cubic spinel Zn2SiO4; GGA-PBEsol; softest optical mode frequency at q = 0 (negative if unstable): 94.63 cm-1; average high-frequency dielectric constant: 3.976; directionally averaged long-wavelength refractive index: 1.994; signed birefringence (nε − nω): 0.000 [expt.: Zn2SiO4 (willemite, R-3): refractive index = 1.691 (at 589 nm), size of the birefringence = 0.03 (at 589 nm)]